ZnSr<sub>2</sub>Ba<sub>2</sub>, thin (001)-oriented layer, film thickness ~13 Å, plane indexed on the ordered lattice, Ca replacing the outermost Sr atoms | DFT (PBEsol) | nearest-neighbor distance averaged over all atoms: 3.702 Å | geometric thickness (center to center of the outermost atoms): 9.616 Å | distance from a substituted site to the nearest host atom in the film: 4.136 Å
Ge<sub>2</sub>Bi<sub>2</sub>S<sub>5</sub> in P-3m1, 2D sheet, 1 ML | r2SCAN+rVV10 | nearest-neighbor distance averaged over all atoms: 2.710 Å | geometric thickness (center to center of the outermost atoms): 12.86 Å | unit-cell parameter a: 3.919 Å
InAuCo in P3m1, (11-20) surface plane, 8.9 Å thick | DFT (PBEsol) | nearest-neighbor distance averaged over all atoms: 2.554 Å | vertical distance between the film's topmost and bottommost nuclei: 7.851 Å | minimum distance between any two atoms: 2.301 Å
Rh<sub>2</sub>V in Pnma, (001) surface plane, 15.3 Å thick | DFT (r2SCAN) | nearest-neighbor distance averaged over all atoms: 2.435 Å | vertical distance between the film's topmost and bottommost nuclei: 13.94 Å | minimum distance between any two atoms: 2.282 Å